Computed values

Task: estimate the r²SCAN result for the (001) surface of BaScIr (P4/nmm).
Answer: workfunction 2.4 eV

Q: What does r2SCAN+rVV10 give for the (105) surface of Sc4ZrN5 (Immm)?
A: The workfunction is 2.5 eV.

Task: estimate the r²SCAN result for the (100) surface of HfZrRu2 (Fm-3m).
Answer: workfunction 3.3 eV

Q: What does r²SCAN give for the (021) face of Ti₄N₃ (Cmmm, orthorhombic)?
A: The workfunction is 3.0 eV.

Task: estimate the r2SCAN+rVV10 result for the (101) face of LiPt₂Al (I4/mmm, tetragonal).
Answer: workfunction 3.6 eV

Q: What does r²SCAN give for the (101) face of LaTaC₂ (Pnma, orthorhombic)?
A: The workfunction is 2.0 eV.

Task: estimate the r²SCAN result for the (011) face of YIrZn (Cmcm, orthorhombic).
Answer: workfunction 3.5 eV

Task: estimate the r²SCAN result for the (101̄4) face of ZnAl₄ (R3̄m, rhombohedral).
Answer: workfunction 4.2 eV

Task: estimate the GGA-PBEsol result for the (011) face of Ca₂NiSi₃ (Fddd, orthorhombic) (without spin polarization).
Answer: workfunction 3.8 eV

Task: estimate the r²SCAN result for the (20-21) surface of BaRu2Al9 (P6/mmm).
Answer: workfunction 3.9 eV

Task: estimate the r²SCAN result for the (101̄0) face of AgSe (P6₃mc, hexagonal).
Answer: workfunction 5.4 eV

Q: What does r²SCAN give for the (131) face of Ti₂NbC₂ (C2/c, monoclinic)?
A: The workfunction is 3.9 eV.

Task: estimate the r²SCAN result for the (010) face of SrLa₄NiS₄ (Cmcm, orthorhombic) (without spin polarization).
Answer: workfunction 1.7 eV

Q: What does r²SCAN give for the (211) face of CaMgGe₃ (Pm3̄n, cubic)?
A: The workfunction is 3.4 eV.

Task: estimate the r²SCAN result for the (0001) surface of Sc2Re3Si (P63/mmc).
Answer: workfunction 3.4 eV

Q: What does r²SCAN give for the (211) face of Cr₂RhO₆ (P4₂/mnm, tetragonal)?
A: The workfunction is 6.1 eV.